Computed values

bare (001) surface of C54-TiSi2, surface Ti atom (bonded to 8 Si, and to Cl of the adsorbate; 0.1 Å above the adsorbate-free surface's top heavy atom; one of 3 alike) beside reacted GaCl3 (split into Ga (on Si) and 3 × Cl (on Ti)), at a coverage of 0.64/nm² | r²SCAN on r²SCAN+rVV10 geometries (remark: the thin slab distorts; the surface is metastable, as it has a lower form; other products may be lower) | ground-state Bader charge of Ti: 1.38 e | Bader charge on Ti in the core-hole state, including the charge of the hole: 0.97 e
clean (101) face of TiO2 in the anatase structure, Ti atom (in C9H21O3Ti; bonded to 3 O, and to 2 O of the surface) of the adsorbed product of the step Ti(OiPr)4 → Ti(OiPr)3* + OiPr*, at a coverage of 0.86/nm² | r²SCAN on r²SCAN+rVV10 geometries (remark: the product may have lower forms) | ground-state Bader charge of Ti: 2.26 e | Bader charge on Ti in the core-hole state, including the charge of the hole: 2.04 e | Bader electrons gained by the adsorbate upon core-hole creation (overestimates the charge transfer): 0.48
4H-silicon carbide, Ti at an interstitial site, 4H polytype, charge +4, atom: Ti with 6 C at 1.97 to 2.44 Å and 6 Si at 2.33 to 2.48 Å, part of the defect | r²SCAN | ground-state Bader charge of Ti: 1.54 e
amorphous AlN with one added Ti atom, charge state q = +1, arithmetic mean over cells | r²SCAN (remark: a learned potential made the glass) | Bader atomic charge of Ti at the migration starting point: 1.67 e | total magnetization at the starting point of the migration path: 1 μB | shortest interatomic distance to Ti in the initial state of migration: 1.92 Å | strain energy of the glass in the initial state of migration: 5.68 eV